Simulation summary

ScAgGa (No. 187), ε_[1-100] = +1.5%, uniaxial | HISS | density of states N(E) averaged over approximately EF ± 0.2 eV 0.410 states/eV per atom | average Fermi velocity 6.367 10⁵ m/s | ΔE vs. the undeformed cell 2.229 meV per atom | uniaxial stress (tension positive) 2.365 GPa
SrBi2S6 (No. 162), ε_[1-100] = +2%, uniaxial | SevenNet-l3i5 (machine-learned potential) | ΔE vs. the undeformed cell 0.718 meV per atom | uniaxial stress (tension positive) 0.410 GPa
Sc6SiGeC2 (No. 225) | HSE | minimum optical phonon frequency ω_min at the Γ point (imaginary modes negative) 87.99 cm-1
Li5NBr2 (No. 71) | r²SCAN | mean atomic volume 17.0 Å³/atom